First-principles data

According to r2SCAN+rVV10, antipolar orthorhombic (Pbca) ZrO2 doped with 6.25 cat.% Co, charge-compensated by oxygen vacancies on 3.12% of the O sites (cell and ions relaxed to zero stress, single Zr30Co2O62 SQS cell) (remark: not checked against measurements) has an energy relative to the polar orthorhombic Pca2_1 phase of -10.3 meV per formula unit.

According to r²SCAN, tetragonal (P42/nmc) ZrO2 with In on 12.5% of the cation sites and compensating vacancies on 3.12% of the O sites (stress-free, one quasi-random Zr28In4O62 cell) (remark: the same calculation in r2SCAN+rVV10 missed its lab check) has an energy relative to the polar orthorhombic Pca2_1 phase of -3.5 meV per formula unit.

At the r2SCAN+rVV10 level, Sn:ZrO2, tetragonal P42/nmc, 3.12% cation-site substitution with 1.56% O-site vacancies that are not charge-compensated (cell and ions relaxed to zero stress, single Zr31SnO63 SQS cell) (remark: this method missed its lab check) shows an energy relative to the polar orthorhombic Pca2_1 phase of 17.9 meV per formula unit.

According to r2SCAN+rVV10, antipolar orthorhombic (Pbca) HfO2 doped with 6.25 cat.% Nd, charge-compensated by oxygen vacancies on 1.56% of the O sites (cell and ions relaxed to zero stress, single Hf30Nd2O63 SQS cell) (remark: not checked against measurements) has an energy relative to the polar orthorhombic Pca2_1 phase of -12.7 meV per formula unit.

At the r²SCAN level, La,Nb co-doped antipolar orthorhombic Pbca ZrO2 with 6.25% La and 6.25% Nb on the cation sites (cell and ions relaxed to zero stress, single Zr28La2Nb2O64 SQS cell) (remark: not checked against measurements) shows an energy relative to the polar orthorhombic Pca2_1 phase of -7.9 meV per formula unit.

At the HSE06 on r2SCAN+rVV10 geometries level, antipolar orthorhombic (Pbca) Hf0.5Zr0.5O2 with Ga on 12.5% of the cation sites and compensating vacancies on 3.12% of the O sites (stress-free, one quasi-random Hf14Zr14Ga4O62 cell) (remark: not checked against measurements) shows an energy relative to the polar orthorhombic Pca2_1 phase of 30.2 meV per formula unit.

According to r2SCAN+rVV10, Y,Ga-codoped m-Hf0.5Zr0.5O2 (P21/c), 3.12% Y and 3.12% Ga per cation site, compensating V_O on 1.56% of O sites (cell and ions relaxed to zero stress, single Hf15Zr15YGaO63 SQS cell) (remark: not checked against measurements) has an energy relative to the polar orthorhombic Pca2_1 phase of -32.1 meV per formula unit.

At the LDA level, P42/nmc tetragonal Hf0.5Zr0.5O2:(Y,F), Y on 6.25% of cation sites, F on 3.12% of anion sites (cell and ions relaxed to zero stress, single Hf15Zr15Y2O62F2 SQS cell) (remark: the same calculation in r2SCAN+rVV10 missed its lab check) shows an energy relative to the polar orthorhombic Pca2_1 phase of 33.7 meV per formula unit.

According to PBEsol, the antipolar Pbca phase of ZrO2 with 25% Ti substitution on the cation sublattice (cell and ions relaxed to zero stress, single Zr24Ti8O64 SQS cell) (remark: not checked against measurements) has an energy relative to the polar orthorhombic Pca2_1 phase of -2.2 meV per formula unit.

At the LDA level, monoclinic ZrO2, space group P21/c, with Lu on 3.12% and Ta on 3.12% of cation sites (cell and ions relaxed to zero stress, single Zr30LuTaO64 SQS cell) (remark: not checked against measurements) shows an energy relative to the polar orthorhombic Pca2_1 phase of -38.6 meV per formula unit.

According to LDA, O-deficient, B-doped monoclinic ZrO2 (P21/c), 12.5% of cation sites holding B and 3.12% of O sites empty for charge neutrality (cell and ions relaxed to zero stress, single Zr28B4O62 SQS cell) (remark: not checked against measurements; the polar phase is strongly distorted) has an energy relative to the polar orthorhombic Pca2_1 phase of -45.2 meV per formula unit.

According to LDA, tetragonal (P42/nmc) ZrO2 with C on 6.25% of the cation sites (stress-free, one quasi-random Zr30C2O64 cell) (remark: the same calculation in r2SCAN+rVV10 missed its lab check; the tetragonal cell is distorted, and is tetragonal only on average) has an energy relative to the polar orthorhombic Pca2_1 phase of 2.8 meV per formula unit.